Calculated properties

crystal  system  method  remark  Ti 2p3/2 core-level binding energy (CLBE, Fermi-level reference, aligned to one measured peak) [eV]
TiN(111), with a full layer of NH in the places of the next N  surface Ti atom (bonded to 3 N, and to O of the adsorbate; 0.7 Å above the adsorbate-free surface's top heavy atom) beside intact adsorbed OH, coverage 1.08 per nm²  RPBE ΔSCF on r2SCAN+rVV10 geometries  its lab check passed, but had no case like this; an idealized termination; its calibration, in a metal, may not carry over; a bond of the surface opens  455.67